First-principles data

Q: What does PBEsol on HSE06 bands + SOC give for cubic boron arsenide (+3% equibiaxial strain in (001))?
A: The isotropically averaged electron mobility μ_e at 300 K is 1924 cm² V⁻¹ s⁻¹, the mean μ_e in the strained plane at 300 K is 2672 cm² V⁻¹ s⁻¹, the 300 K electron mobility, perpendicular to the plane of strain is 428.6 cm² V⁻¹ s⁻¹, the μ_p at 300 K (isotropic average) is 10180 cm² V⁻¹ s⁻¹, the hole mobility at 300 K averaged over directions in the strained plane is 10520 cm² V⁻¹ s⁻¹ and the out-of-plane hole mobility at 300 K (normal to the strain plane) is 9506 cm² V⁻¹ s⁻¹.

Q: What does PBEsol on HSE06 bands + SOC give for AlBN2 [Cm, monoclinic] (+1% equibiaxial strain in (001))?
A: The isotropically averaged electron mobility μ_e at 300 K is 147.3 cm² V⁻¹ s⁻¹, the mean μ_e in the strained plane at 300 K is 172.8 cm² V⁻¹ s⁻¹ and the 300 K electron mobility, perpendicular to the plane of strain is 96.20 cm² V⁻¹ s⁻¹.

Q: What does PBEsol on HSE06 bands + SOC give for InBN2 [P-4m2, tetragonal] (+1% equibiaxial strain in (110))?
A: The isotropically averaged electron mobility μ_e at 300 K is 714.3 cm² V⁻¹ s⁻¹, the mean μ_e in the strained plane at 300 K is 706.8 cm² V⁻¹ s⁻¹, the 300 K electron mobility, perpendicular to the plane of strain is 729.4 cm² V⁻¹ s⁻¹, the μ_p at 300 K (isotropic average) is 117.0 cm² V⁻¹ s⁻¹, the hole mobility at 300 K averaged over directions in the strained plane is 89.08 cm² V⁻¹ s⁻¹ and the out-of-plane hole mobility at 300 K (normal to the strain plane) is 172.9 cm² V⁻¹ s⁻¹.

Task: estimate the PBEsol on HSE06 bands + SOC result for zinc oxide.
Answer: isotropically averaged electron mobility μ_e at 300 K 312.7 cm² V⁻¹ s⁻¹, electron mobility in the ab plane at 300 K 336.4 cm² V⁻¹ s⁻¹, electron mobility along the c axis at 300 K 265.4 cm² V⁻¹ s⁻¹, mean μ_e in the strained plane at 300 K 336.4 cm² V⁻¹ s⁻¹ and 300 K electron mobility, perpendicular to the plane of strain 265.4 cm² V⁻¹ s⁻¹
When ZnO (P63mc) is measured, the electron mobility is 200 cm²/(V s) (zincite, lattice mobility), the electron mobility is 150 cm²/(V s) (hexagonal, single crystal, 9.3e+16 carriers per cm³, in the basal plane, Hall mobility, hydrothermal, n-type) and the electron mobility is 167 cm²/(V s) (along c).

Task: estimate the PBEsol on HSE06 bands + SOC result for ordered Mg0.5Zn0.5O [R-3m, rhombohedral] (uniaxial strain ε = -0.8% along [1-100]).
Answer: isotropically averaged electron mobility μ_e at 300 K 233.0 cm² V⁻¹ s⁻¹, electron mobility μ_e in the loading direction at T = 300 K 225.2 cm² V⁻¹ s⁻¹ and mean transverse electron mobility (⊥ to the loading axis, 300 K) 236.9 cm² V⁻¹ s⁻¹

Q: What does PBEsol on HSE06 bands + SOC give for silver aluminum sulfide [P3m1, trigonal] (uniaxial strain ε = -0.75% along [0001])?
A: The isotropically averaged electron mobility μ_e at 300 K is 62.95 cm² V⁻¹ s⁻¹, the electron mobility μ_e in the loading direction at T = 300 K is 41.33 cm² V⁻¹ s⁻¹, the mean transverse electron mobility (⊥ to the loading axis, 300 K) is 73.77 cm² V⁻¹ s⁻¹, the μ_p at 300 K (isotropic average) is 12.59 cm² V⁻¹ s⁻¹, the μ_h along the stress axis at 300 K is 11.23 cm² V⁻¹ s⁻¹ and the mean transverse hole mobility μ_h (⊥ loading axis, T = 300 K) is 13.26 cm² V⁻¹ s⁻¹.

Q: What does PBEsol on HSE06 bands + SOC give for rock-salt strontium selenide (uniaxial strain ε = -0.75% along [001])?
A: The isotropically averaged electron mobility μ_e at 300 K is 54.59 cm² V⁻¹ s⁻¹, the electron mobility μ_e in the loading direction at T = 300 K is 53.29 cm² V⁻¹ s⁻¹ and the mean transverse electron mobility (⊥ to the loading axis, 300 K) is 55.23 cm² V⁻¹ s⁻¹.

Q: What does PBEsol on HSE06 bands + SOC give for InScN2 [P3m1]?
A: The isotropically averaged electron mobility μ_e at 300 K is 610.3 cm² V⁻¹ s⁻¹, the electron mobility in the ab plane at 300 K is 747.4 cm² V⁻¹ s⁻¹, the electron mobility along the c axis at 300 K is 336.3 cm² V⁻¹ s⁻¹, the μ_p at 300 K (isotropic average) is 16.45 cm² V⁻¹ s⁻¹ and the mobility of holes parallel to the basal plane at T = 300 K is 24.56 cm² V⁻¹ s⁻¹.

Q: What does PBEsol on HSE06 bands + SOC give for half-Heusler HfPtGe [F-43m, cubic]?
A: The isotropically averaged electron mobility μ_e at 300 K is 66.81 cm² V⁻¹ s⁻¹, the mean μ_e in the strained plane at 300 K is 66.81 cm² V⁻¹ s⁻¹, the 300 K electron mobility, perpendicular to the plane of strain is 66.81 cm² V⁻¹ s⁻¹, the μ_p at 300 K (isotropic average) is 194.8 cm² V⁻¹ s⁻¹, the hole mobility at 300 K averaged over directions in the strained plane is 194.8 cm² V⁻¹ s⁻¹ and the out-of-plane hole mobility at 300 K (normal to the strain plane) is 194.8 cm² V⁻¹ s⁻¹.

Q: What does PBEsol on HSE06 bands + SOC give for wurtzite InN [P63mc] (+4.5% biaxial strain in the (0001) plane)?
A: The isotropically averaged electron mobility μ_e at 300 K is 5235 cm² V⁻¹ s⁻¹, the mean μ_e in the strained plane at 300 K is 5776 cm² V⁻¹ s⁻¹, the 300 K electron mobility, perpendicular to the plane of strain is 4153 cm² V⁻¹ s⁻¹, the μ_p at 300 K (isotropic average) is 83.57 cm² V⁻¹ s⁻¹, the hole mobility at 300 K averaged over directions in the strained plane is 47.01 cm² V⁻¹ s⁻¹ and the out-of-plane hole mobility at 300 K (normal to the strain plane) is 156.7 cm² V⁻¹ s⁻¹.
Experiment gives unstrained InN (wurtzite, P63mc) an electron mobility of 3200 cm²/(V s) and a hole mobility of 30 cm²/(V s) (300 K).

Q: What does PBEsol on HSE06 bands + SOC give for GaBP2 [P-4m2, tetragonal] (+1% equibiaxial strain in (001)) (remark: doubtful)?
A: The isotropically averaged electron mobility μ_e at 300 K is 1114 cm² V⁻¹ s⁻¹, the mean μ_e in the strained plane at 300 K is 836.4 cm² V⁻¹ s⁻¹, the 300 K electron mobility, perpendicular to the plane of strain is 1668 cm² V⁻¹ s⁻¹ and the out-of-plane hole mobility at 300 K (normal to the strain plane) is 705.6 cm² V⁻¹ s⁻¹.

Task: estimate the PBEsol on HSE06 bands + SOC result for O3-NaRhO2.
Answer: isotropically averaged electron mobility μ_e at 300 K 48.05 cm² V⁻¹ s⁻¹, electron mobility in the ab plane at 300 K 54.74 cm² V⁻¹ s⁻¹, electron mobility along the c axis at 300 K 34.66 cm² V⁻¹ s⁻¹, mean μ_e in the strained plane at 300 K 54.74 cm² V⁻¹ s⁻¹ and 300 K electron mobility, perpendicular to the plane of strain 34.66 cm² V⁻¹ s⁻¹

Q: What does PBEsol on HSE06 bands + SOC give for rutile GeO2 [P42/mnm] (-1.2% biaxial strain in the (001) plane)?
A: The isotropically averaged electron mobility μ_e at 300 K is 417.8 cm² V⁻¹ s⁻¹, the mean μ_e in the strained plane at 300 K is 363.9 cm² V⁻¹ s⁻¹ and the 300 K electron mobility, perpendicular to the plane of strain is 525.6 cm² V⁻¹ s⁻¹.

Task: estimate the PBEsol on HSE06 bands + SOC result for w-boron nitride (+0.8% equibiaxial strain in (11-20)).
Answer: isotropically averaged electron mobility μ_e at 300 K 2106 cm² V⁻¹ s⁻¹, mean μ_e in the strained plane at 300 K 2120 cm² V⁻¹ s⁻¹, 300 K electron mobility, perpendicular to the plane of strain 2080 cm² V⁻¹ s⁻¹, μ_p at 300 K (isotropic average) 562.1 cm² V⁻¹ s⁻¹, hole mobility at 300 K averaged over directions in the strained plane 361.2 cm² V⁻¹ s⁻¹ and out-of-plane hole mobility at 300 K (normal to the strain plane) 964.0 cm² V⁻¹ s⁻¹
As measured, BN (cubic, F-43m) has a hole mobility of 500 cm²/(V s) (300 K, p-type, acceptor concentration 5e18 cm-3). As measured, unstrained BN (cubic, F-43m) has an electron mobility of 200 cm²/(V s) (300 K).

Q: What does PBEsol on HSE06 bands + SOC give for BaAlGeH [P3m1, trigonal]?
A: The isotropically averaged electron mobility μ_e at 300 K is 129.3 cm² V⁻¹ s⁻¹, the electron mobility in the ab plane at 300 K is 171.0 cm² V⁻¹ s⁻¹, the electron mobility along the c axis at 300 K is 45.80 cm² V⁻¹ s⁻¹, the electron mobility μ_e in the loading direction at T = 300 K is 45.80 cm² V⁻¹ s⁻¹, the mean transverse electron mobility (⊥ to the loading axis, 300 K) is 171.0 cm² V⁻¹ s⁻¹ and the μ_p at 300 K (isotropic average) is 161.2 cm² V⁻¹ s⁻¹.

Task: estimate the PBEsol on HSE06 bands + SOC result for zinc-blende AlAs [F-43m].
Answer: isotropically averaged electron mobility μ_e at 300 K 458.6 cm² V⁻¹ s⁻¹ and μ_p at 300 K (isotropic average) 188.2 cm² V⁻¹ s⁻¹
As measured, AlAs (F-43m) has an electron mobility of 180 cm²/(V s) (cubic, 300 K) and a hole mobility of 200 cm²/(V s) (291 K).

Task: estimate the PBEsol on HSE06 bands + SOC result for CaAlSiH [P3m1, trigonal] (remark: doubtful).
Answer: isotropically averaged electron mobility μ_e at 300 K 160.4 cm² V⁻¹ s⁻¹, electron mobility in the ab plane at 300 K 217.8 cm² V⁻¹ s⁻¹, electron mobility along the c axis at 300 K 45.46 cm² V⁻¹ s⁻¹, mean μ_e in the strained plane at 300 K 217.8 cm² V⁻¹ s⁻¹ and 300 K electron mobility, perpendicular to the plane of strain 45.46 cm² V⁻¹ s⁻¹